Calculated properties

[DFT-PBE] Al5P3As2 [R3m], (11-20) surface, 4.0 Å film: computed direct gap Eg,dir = 2.216 eV
[HSE06@PBE] InAlGa2S6 [Cm], (010) surface, 7.4 Å film: electron affinity = 4.35 eV
[DFT-PBEsol] NiSi2 [I4/mcm], neutral C interstitial, under +0.8% of biaxial strain in the (001) plane, 24-atom cell, Si-rich: defect formation enthalpy ΔHf = 2.04 eV
[DFT-PBEsol] Co3Fe [No. 123], neutral Co-on-Fe antisite defect (CoFe), Co-rich case, periodic cell with 32 atoms: defect formation enthalpy ΔHf = 0.04 eV